DFT results

Pb4Te3Se (space group Pm-3m) by DFT (PBE) → mass per unit volume 7.842 g/cm^3, mean nearest-neighbour (NN) spacing 3.245 Å, lattice constant a 6.489 Å, average distance from Te to its 6 nearest neighbors 3.245 Å, average distance from Se to its 6 nearest neighbors 3.245 Å
Au4Al7Ga (space group P-43m) by DFT (PBE) → mass per unit volume 7.769 g/cm^3, mean nearest-neighbour (NN) spacing 2.619 Å, lattice constant a 6.070 Å, average distance from Ga to its 4 nearest neighbors 2.657 Å, average distance from Al to its 4 nearest neighbors 2.625 Å
K2Na2AsCl (space group Pmn21) by DFT (PBEsol) → mass per unit volume 2.202 g/cm^3, mean nearest-neighbour (NN) spacing 3.026 Å, lattice constant a 4.932 Å, cell parameter along the b axis 8.080 Å, c lattice constant 8.875 Å, average distance from As to its 9 nearest neighbors 3.162 Å
Mg6Zn5In (space group Imm2) by r2SCAN meta-GGA → mass per unit volume 4.221 g/cm^3, mean nearest-neighbour (NN) spacing 2.682 Å, lattice constant a 8.741 Å, cell parameter along the b axis 9.695 Å, c lattice constant 5.455 Å, average distance from In to its 12 nearest neighbors 3.078 Å